First-principles data

Compound, Space group, Case, Method, Remark, Result
otherwise H-passivated (110) surface of Si, -, "band of the antisymmetric C-H stretch of CH3 bonded to Ge (2 modes per cell) at the reacting site before the step CH3* + H* → CH4(g) (at two bonded surface atoms (Ge-CH3 and Ge-H)), 1.3 nm² per periodic cell", r²SCAN+rVV10, -, ν̃_harm of the band's lowest-wavenumber component 3129 cm^-1; highest harmonic frequency in the band 3152 cm^-1
"(OH + H)/AlN(10-10) at full coverage (one OH atop each surface Al, one H atop each surface N)", -, "band of the O-H stretch of weakly hydrogen-bonded OH bonded to Al (one mode per cell) at the reacting site after the step O-H* + Hf(NMe2)4 → O-Hf(NMe2)3* + HNMe2, 0.9 nm² per periodic cell", GGA-PBEsol, the product may have lower forms, band position (harmonic approximation) 3672 cm^-1
reaction Al(CH3CH(CH2)CH3)2* + Ni(tmeda)Cl2* → Al(CH3CH(CH2)CH3)2Cl* + Ni(tmeda)Cl* on Al-terminated NiAl(100), -, tmeda: tetramethylethylenediamine, rev-vdW-DF2, "this method missed its lab check; the saddle has no imaginary mode on a rigid slab; the barrier may be far too high, as the path may not begin at the reactant's lowest pose", Ea relative to separately adsorbed reactants 1.03 eV
amorphous In-Zn-O with In:Zn = 1:2, -, "O atom (of a hydroxyl; neighbours Zn at 1.99 Å (which has 4 O), Zn at 2.00 Å (4 O), Zn at 2.15 Å (4 O); H at 0.987 Å; 0.99 Å from the defect) at interstitial H (charge +1; as a hydroxyl; nearest metals Zn at 2.3 Å, Zn at 2.5 Å, Zn at 2.5 Å, In at 2.6 Å and Zn at 2.7 Å), 1 eV smearing, energy calibration from the experimental ZnO peak position", r²SCAN with a full core hole, not checked against measurements; a learned potential made the glass, "O K-edge XANES peak height (absolute cross section, peak 1 of 4) 0.99 Mb; σ_abs at O K-edge peak 2 of 4 1.16 Mb; O K-edge absorption cross section at the 3rd of 4 peaks 0.51 Mb; oxygen K-edge X-ray absorption cross section at peak 4 of 4 0.47 Mb"
Nb4N3, I4/mmm, "Fe on Nb's site, the lowest of the inequivalent sites", RPBE on r²SCAN geometries, not checked against measurements, dissolution energy of Fe with elemental bulk Fe and Nb as reference states 1.95 eV
"WCl5 on the chlorinated monoclinic HfO2 (-111) surface (Cl: 2.3 terminal, 6.9 bridging per nm²)", -, "adsorbed as the whole molecule, 0.76 per square nanometre", RPBE-D3//r²SCAN+rVV10, not checked against measurements, adsorbate binding energy Eb (more negative = stronger binding) -0.52 eV
rhombohedral LaAlO3, R-3c, interstitial F, r2SCAN meta-GGA, -, "net atomic charge of F from Bader analysis, defect charge state +1 -0.89 e; net atomic charge of F from Bader analysis, defect charge state -1 -0.82 e"
adsorbed antimony cluster of 5 atoms on clean TaC(100), -, prior to any reaction with the substrate, GGA-PBEsol, the same calculation in r2SCAN+rVV10 missed its lab check, energy of the heaped or upright form relative to the flat-lying form 0.17 eV
gaseous Fe(dmbd)(CO)3⁻, -, "doublet, rearranged, anion of: tricarbonyl(2,3-dimethylbutadiene)iron", ωB97X-D3(BJ), -, zero-point energy EZP 4.566 eV
"a 2-atom Nb cluster on bare NiSi(010), in the setting Pnma, whose b is the shortest axis", -, "lowest form found, including any reaction with the surface", RPBE, "the same calculation in r2SCAN+rVV10 missed its lab check; it reacts with the surface, and a lower structure may well be missing; the thin slab distorts; the surface is metastable, as it has a lower form", "E/atom above the bulk metal 0.25 eV; average binding energy per atom of the supported cluster, free-atom reference (positive = bound) 6.14 eV"
amorphous SiO2 with 4.1 F per nm², -, "etch step (*O)SiF3 + HF(g) → *OH + SiF4(g) (HF breaking the last Si-O back bond; once the site has reacted with 2 HF), at the Si that starts bonded to F at 1.56, F at 1.57, F at 1.57 and O at 1.60 Å, whose 1.60 Å bond breaks, 1.45 nm² cell", transition-state theory on HSE06-D3(BJ)//r²SCAN+rVV10 with a ωB97M-V cluster correction, "r2SCAN+rVV10 missed its lab check on barriers; one patch of a glass that a learned potential made; one site of one small amorphous model; the surface is metastable, as it has a lower form", "log base 10 of the number of barrier crossings per second per open site from the gas at 25 °C and 1 Torr -11.3; log base 10 of the number of barrier crossings per second per open site from the gas at 250 °C and 1 Torr -5.6; log base 10 of the number of barrier crossings per second per open site from the gas at 600 °C and 1 Torr -2.5; log10 of the forward rate constant (s⁻¹) at 25 °C, starting from the adsorbed reactant -6.8; log10 of the forward rate constant (s⁻¹) at 250 °C, starting from the adsorbed reactant 1.0; log10 of the forward rate constant (s⁻¹) at 600 °C, starting from the adsorbed reactant 5.1"
β-Si3N4, P6_3/m, "pair made of a silicon-on-nitrogen antisite and a titanium atom occupying a silicon lattice site (Si_N–Ti_Si), charge +2, spin 3/2, on the N site with 3 Si at a mean 1.74 Å, about Cs symmetry, nucleus: Si with 3 N at 1.73 to 1.76 Å, 2.56 Å from the atom with the most spin, mean of 2 alike", HSE06 hybrid DFT, the ground state is unsure; the isotropic part lacks core polarization, smallest-magnitude principal value of the ²⁹Si hyperfine tensor -53.6 MHz; median-magnitude eigenvalue of A(²⁹Si) -54.5 MHz; ²⁹Si HF tensor principal value Aii (largest in magnitude) -72.3 MHz
Cl at the bcc-W Σ17 (530)[001] symmetric tilt grain boundary, -, "most energetically favourable site, 1 impurity atom per 0.88 nm²", r2SCAN meta-GGA, -, shortest Cl–W interatomic distance involving the solute 2.37 Å; Bader charge of the Cl solute -0.85 e; Voronoi volume of the Cl solute 16.8 Å³
"Si0.5Ge0.5(100) with Si-bonded OH and Ge-bonded H on each dimer, placed on alternate sides of the row", -, "recoil ejection of GeH from the surface, kick along the outward normal to the group GeH as a whole, which has 2 Ge-Ge and 1 Ge-Si bonds to the surface and whose Ge lies 2.09 Å below the highest atom, 1.22 nm² cell at 0 K, one trajectory after a recoil of 8.068 eV, the departing fragment being the kicked atoms with any ligands that hung on them, less any that have broken away", r²SCAN molecular dynamics, -, "fragment magnetic moment from atomic-sphere integration, t = 138.87 fs 0.74 μ_B; fragment magnetic moment from atomic-sphere integration, t = 173.37 fs 0.76 μ_B"
gas-phase dissociation SiCl3(iPr-amd)⁻ → SiCl3⁻ + iPr-amd, -, "iPr-amd: N,N'-diisopropylacetamidinato", ωB97M-V//ωB97X-D3(BJ), not checked against measurements, dissociation energy (T = 0 K) 1.69 eV
CH3OH* + F* → CH3O* + HF* over Ru(0001) at an F precoverage of 11.8 per nm², -, slab cell with a surface area of 1.02 nm², harmonic transition-state theory on rev-vdW-DF2, "this method missed its lab check on clean surfaces' barriers; only an estimate, as no saddle converged", "log10(kf/s⁻¹) at 200 °C, per site at unit coverages 2.7; log10(kf/s⁻¹) at 300 °C, per site at unit coverages 4.5; log10(kf/s⁻¹) at 400 °C, per site at unit coverages 5.7"
NH-terminated TiN(111) (1 ML of NH on the sites of the next N layer), -, "O atom (bonded to C and Al; accepting an H bond from N) of intact adsorbed AlMe2(OiPr), at a coverage of 1.08/nm²", RPBE ΔSCF on r²SCAN+rVV10 geometries, "its lab check passed, but had no case like this; an idealized termination; the hole is probably overscreened in this small cell", "EB(O 1s) (EF = 0, calibrated to one experimental line) 531.22 eV"
GaP (F-43m) with C on 1.56% of the P sites (3.9×10²⁰ cm⁻³), -, "periodic array of neutral dopants, at the undoped r2SCAN lattice, no spin-orbit coupling", r2SCAN meta-GGA, not checked against measurements, height of the valence-band maximum (VBM) above the Fermi energy 0.134 eV; CBM position above EF 1.984 eV
alpha-GaN, -, "pair made of a germanium atom occupying a gallium lattice site and a lithium atom occupying a gallium lattice site (Ge_Ga–Li_Ga), charge -1, atom: Li with 4 N at 2.01 to 2.09 Å, part of the defect", r2SCAN meta-GGA, -, ground-state q_Bader(Li) 0.83 e
decomposition step of surface-bound cyclic C(CH2CH3)(SiH3)CHCHCHCH to cyclic C(CH2CH3)(SiH2)CHCHCHCH plus adsorbed H on Co/Si-terminated CoSi2(110), -, -, harmonic transition-state theory on RPBE//rev-vdW-DF2, "the barrier may be too low, as DFT didn't follow the whole path; it probably has a faster way to split", lg(k_fwd/s⁻¹) at 200 °C -2.6; lg(k_fwd/s⁻¹) at 300 °C 0.0; lg(k_fwd/s⁻¹) at 400 °C 1.7; log10 of the backward rate constant in site⁻¹ s⁻¹ at 300 °C and unit coverages -3.0; log10 of the reaction probability per incident gas molecule at 300 °C -17.5
restructured C54 TiSi2(001) with 5.1 S nm⁻² adsorbed on the initially bare surface, -, "reaction S(g) → S(surface), 1.57 nm² slab cell", RPBE//r²SCAN+rVV10, "not checked against measurements; a rebuilt layer, which a real surface needn't reach", mean reaction energy between zero coverage and this coverage -4.61 eV
"bare (001) face of tetragonal-phase SrTiO3, terminated by a SrO plane", -, "etch step CHF3(g) → CHF2 (on 1 O and 2 Sr) + F (on 4 Sr and 1 Ti), with the surface's Ti-O, Sr-O and Sr-O parted (CHF3 breaking its C-F bond), 1.21 nm² slab cell", r²SCAN+rVV10, not checked against measurements, ΔE_rxn (separated reactants → product) -3.21 eV
interstitial oxygen near the interface between SiO2 and Si(110), -, "bonded to 2 Si (charge 0) or 2 Si (charge -2), 1.7 Å into Si from interface 1", TASK, one site in one model; its rebonding leaves an atom further out short of a bond; the defect moves or rebonds away from this site; its depth differs with its charge; the same calculation in HSE06 missed its lab check, U_eff = E(q+1) + E(q−1) − 2E(q) at q = -1 -3.11 eV
H-covered 4H-SiC(11-20), -, "reaction NH3(g) + H* → NH2* + H2(g) (exchange with a surface group; the two bonds swap partners) at a surface Si atom, 1.07 nm² cell", HSE06-D3(BJ)//r²SCAN+rVV10 with a CCSD(T) cluster correction, not checked against measurements, "initial-state adsorption energy ΔE_ads (negative if energetically favourable) -0.17 eV; reaction energy from separated reactants to separated products -0.40 eV; energy of the adsorbed products relative to the separated reactants, prior to desorption -0.45 eV; gaseous product desorption energy 0.05 eV"